Cu4CdSn (P-6m2) by r²SCAN => current spin polarization P (majority minus minority) 0.00 %, minimum plasma frequency over all directions 5.26 eV, max. eigenvalue of the ω_p tensor 7.18 eV, resistivity × mean free path (ρλ) 14.2 10⁻¹⁶ Ω m², best-axis resistivity scaling figure of merit ρ_0 × λ 12.1 10⁻¹⁶ Ω m², ρ_0λ along the worst transport axis 21.3 10⁻¹⁶ Ω m²
ScWC2 (P63/mmc) by r²SCAN => current spin polarization P (majority minus minority) 0.00 %, minimum plasma frequency over all directions 3.24 eV, max. eigenvalue of the ω_p tensor 4.63 eV, resistivity × mean free path (ρλ) 9.7 10⁻¹⁶ Ω m², best-axis resistivity scaling figure of merit ρ_0 × λ 7.7 10⁻¹⁶ Ω m², ρ_0λ along the worst transport axis 20.2 10⁻¹⁶ Ω m²
Cu3GaSe4 (Pmn21) by r²SCAN => current spin polarization P (majority minus minority) 0.00 %, minimum plasma frequency over all directions 2.54 eV, max. eigenvalue of the ω_p tensor 3.15 eV, resistivity × mean free path (ρλ) 20.2 10⁻¹⁶ Ω m², best-axis resistivity scaling figure of merit ρ_0 × λ 16.5 10⁻¹⁶ Ω m², ρ_0λ along the worst transport axis 26.7 10⁻¹⁶ Ω m²
Rh5Si3 (Pbam) by r²SCAN => current spin polarization P (majority minus minority) 0.00 %, minimum plasma frequency over all directions 2.18 eV, max. eigenvalue of the ω_p tensor 3.06 eV, resistivity × mean free path (ρλ) 19.1 10⁻¹⁶ Ω m², best-axis resistivity scaling figure of merit ρ_0 × λ 16.4 10⁻¹⁶ Ω m², ρ_0λ along the worst transport axis 28.5 10⁻¹⁶ Ω m²
NaSn4As3 (R-3m) by r²SCAN => current spin polarization P (majority minus minority) 0.00 %, minimum plasma frequency over all directions 2.16 eV, max. eigenvalue of the ω_p tensor 2.84 eV, resistivity × mean free path (ρλ) 39.8 10⁻¹⁶ Ω m², best-axis resistivity scaling figure of merit ρ_0 × λ 37.6 10⁻¹⁶ Ω m², ρ_0λ along the worst transport axis 44.9 10⁻¹⁶ Ω m²
SbS2 (Fd-3m) by r2SCAN+rVV10 => current spin polarization P (majority minus minority) 0.00 %, root mean square Fermi velocity 4.48 10⁵ m/s, minimum plasma frequency over all directions 3.40 eV, resistivity × mean free path (ρλ) 19.8 10⁻¹⁶ Ω m², best-axis resistivity scaling figure of merit ρ_0 × λ 19.8 10⁻¹⁶ Ω m², ρ_0λ along the worst transport axis 19.8 10⁻¹⁶ Ω m²
PtAu3H (R3m) by r²SCAN => current spin polarization P (majority minus minority) 0.00 %, minimum plasma frequency over all directions 6.78 eV, max. eigenvalue of the ω_p tensor 8.03 eV, resistivity × mean free path (ρλ) 9.5 10⁻¹⁶ Ω m², best-axis resistivity scaling figure of merit ρ_0 × λ 8.5 10⁻¹⁶ Ω m², ρ_0λ along the worst transport axis 12.6 10⁻¹⁶ Ω m²
KSr3Ti2Ta2O12 (R-3m) by r²SCAN => current spin polarization P (majority minus minority) 0.00 %, minimum plasma frequency over all directions 0.65 eV, max. eigenvalue of the ω_p tensor 2.21 eV, resistivity × mean free path (ρλ) 53.8 10⁻¹⁶ Ω m², best-axis resistivity scaling figure of merit ρ_0 × λ 38.0 10⁻¹⁶ Ω m², ρ_0λ along the worst transport axis 323.0 10⁻¹⁶ Ω m²
Y4N3Br (P3m1) by r2SCAN+rVV10 => current spin polarization P (majority minus minority) 26 %, root mean square Fermi velocity 4.32 10⁵ m/s, minimum plasma frequency over all directions 1.77 eV, resistivity × mean free path (ρλ) 30.9 10⁻¹⁶ Ω m², best-axis resistivity scaling figure of merit ρ_0 × λ 24.0 10⁻¹⁶ Ω m², ρ_0λ along the worst transport axis 72.7 10⁻¹⁶ Ω m²
Ni2GeSi (P21/m) by r²SCAN => current spin polarization P (majority minus minority) 0.00 %, minimum plasma frequency over all directions 4.73 eV, max. eigenvalue of the ω_p tensor 5.55 eV, resistivity × mean free path (ρλ) 13.0 10⁻¹⁶ Ω m², best-axis resistivity scaling figure of merit ρ_0 × λ 11.0 10⁻¹⁶ Ω m², ρ_0λ along the worst transport axis 16.3 10⁻¹⁶ Ω m²
Sr2AuTe (R-3m) by r2SCAN+rVV10 => current spin polarization P (majority minus minority) 0.00 %, root mean square Fermi velocity 4.11 10⁵ m/s, minimum plasma frequency over all directions 2.12 eV, resistivity × mean free path (ρλ) 32.6 10⁻¹⁶ Ω m², best-axis resistivity scaling figure of merit ρ_0 × λ 28.0 10⁻¹⁶ Ω m², ρ_0λ along the worst transport axis 48.7 10⁻¹⁶ Ω m²
Ca2Ta2O6F (Fd-3m) by r2SCAN+rVV10 => current spin polarization P (majority minus minority) -18 %, root mean square Fermi velocity 1.21 10⁵ m/s, minimum plasma frequency over all directions 0.58 eV, resistivity × mean free path (ρλ) 205.0 10⁻¹⁶ Ω m², best-axis resistivity scaling figure of merit ρ_0 × λ 205.0 10⁻¹⁶ Ω m², ρ_0λ along the worst transport axis 205.0 10⁻¹⁶ Ω m²
Ag5Te4 (Pmm2) by r²SCAN => current spin polarization P (majority minus minority) 0.00 %, minimum plasma frequency over all directions 2.72 eV, max. eigenvalue of the ω_p tensor 3.93 eV, resistivity × mean free path (ρλ) 20.4 10⁻¹⁶ Ω m², best-axis resistivity scaling figure of merit ρ_0 × λ 16.5 10⁻¹⁶ Ω m², ρ_0λ along the worst transport axis 31.7 10⁻¹⁶ Ω m²
CuSi2 (Fm-3m) by r²SCAN => current spin polarization P (majority minus minority) 0.00 %, minimum plasma frequency over all directions 8.84 eV, max. eigenvalue of the ω_p tensor 8.84 eV, resistivity × mean free path (ρλ) 7.5 10⁻¹⁶ Ω m², best-axis resistivity scaling figure of merit ρ_0 × λ 7.5 10⁻¹⁶ Ω m², ρ_0λ along the worst transport axis 7.5 10⁻¹⁶ Ω m²
LiCuSi (P63/mmc) by r²SCAN => current spin polarization P (majority minus minority) 0.00 %, minimum plasma frequency over all directions 6.15 eV, max. eigenvalue of the ω_p tensor 7.80 eV, resistivity × mean free path (ρλ) 10.9 10⁻¹⁶ Ω m², best-axis resistivity scaling figure of merit ρ_0 × λ 8.8 10⁻¹⁶ Ω m², ρ_0λ along the worst transport axis 12.3 10⁻¹⁶ Ω m²
ThSnN (P4/nmm) by r2SCAN+rVV10 => current spin polarization P (majority minus minority) 0.00 %, root mean square Fermi velocity 9.00 10⁵ m/s, minimum plasma frequency over all directions 1.73 eV, resistivity × mean free path (ρλ) 23.4 10⁻¹⁶ Ω m², best-axis resistivity scaling figure of merit ρ_0 × λ 17.2 10⁻¹⁶ Ω m², ρ_0λ along the worst transport axis 85.6 10⁻¹⁶ Ω m²